{"formula": "monoclinic Ag₂SiTe₃(010) slab", "sg": "Cc, no. 9", "case": "19.9-Å-thick slab", "xc": "DFT-PBEsol", "E_vac − E_VBM [eV]": 5.05}
{"formula": "Zr4N3", "sg": "P-1", "case": "C substituting for N (site 1 of 2), 1 in 12", "xc": "DFT-PBEsol", "density of states within about 0.4 eV of the Fermi energy [states/eV per atom]": 0.359}
{"formula": "hexagonal Y₃Pt₂AgIn₃", "sg": "P6̄2m, no. 189", "xc": "DFT (r2SCAN)", "ΔHf [eV/atom]": -0.95}
{"formula": "monoclinic InGaSe₃(010) slab", "sg": "Cc, no. 9", "case": "17.9-Å-thick slab", "xc": "HISS", "E_vac − E_VBM [eV]": 6.76}
{"formula": "Y2SnC", "sg": "P63/mmc", "xc": "vdW-DF3-opt1", "remark": "doubtful: it includes the strain energy of another functional's geometry", "ΔHf [eV/atom]": -0.66}
{"formula": "monoclinic Ba₂Ga₄PSe₇", "sg": "P2, no. 3", "case": "two widely spaced dopants", "xc": "HISS", "remark": "doubtful: it includes the strain energy of another functional's geometry", "pair interaction energy (negative = attractive) [eV]": -0.004}
{"formula": "tetragonal TiMo₅Al₂", "sg": "P4̄m2, no. 115", "case": "neutral vacant titanium site (VTi), 32-atom cell, chemical potentials of the pure elements", "xc": "DFT (r2SCAN)", "E_f [eV]": 4.01}
{"formula": "orthorhombic TaPt", "sg": "Pmma, no. 51", "case": "neutral vacant platinum site (VPt) (site 1 of 2), supercell of 24 atoms, under tantalum-rich conditions", "xc": "BLYP", "remark": "doubtful: it includes the strain energy of another functional's geometry", "E_f [eV]": 1.36}
{"formula": "monoclinic In₅GaAsPSb₄", "sg": "Cm, no. 8", "xc": "DFT-PBEsol", "alloy formation enthalpy from the Cm parent compounds In₅GaAs₂Sb₄ and In₅GaP₂Sb₄ [meV per atom]": 0.072}
{"formula": "InGa3AlP5", "sg": "P1", "case": "neutral Al-on-Ga antisite (site 2 of 3), 40-atom cell, from the pure elements", "xc": "DFT (r2SCAN)", "E_f [eV]": -0.45}
{"formula": "hexagonal FeGe(101̄1) slab", "case": "10.6-Å-thick slab", "xc": "HSE12s", "magnetic moment per atom [μB/atom]": 1.35}
{"formula": "delta-Pd₂Al₃", "sg": "P3̄m1, no. 164", "xc": "hybrid DFT (HSE06)", "density of states within about 0.4 eV of the Fermi energy [states/eV per atom]": 0.202}
{"formula": "Pt3TeS5", "case": "sheet", "xc": "hybrid DFT (HSE06)", "remark": "doubtful", "conduction band minimum below the vacuum level [eV]": 3.98}
{"formula": "Pd6Cu6InSn2", "sg": "C2/m", "xc": "PET-MAD-S 1.6 (machine-learned potential)", "bulk modulus [GPa]": 125}
{"formula": "Mg4STe3", "sg": "Pmm2", "case": "neutral Te vacancy (site 1 of 2), 32-atom cell", "xc": "hybrid DFT (HSE06)", "average nearest-neighbor outward relaxation at the defect site [angstrom]": -0.336, "greatest distance moved by any host atom [angstrom]": 0.572}
{"formula": "monoclinic MoNi₄", "sg": "C2/m, no. 12", "xc": "PBEsol+DMFT", "calculated energy band gap [eV]": 0.00, "experiment": "MoNi4 (phase not stated): band gap 0 eV (metallic, no gap)"}